Task: estimate the DFT-PBE result for Al substituting for Ni (next to 8 Ni and 4 Si) in Ni6GeSi in P4/mmm (8.33% Al).
Answer: N(E) within ~0.4 eV of EF 0.583 states/eV per atom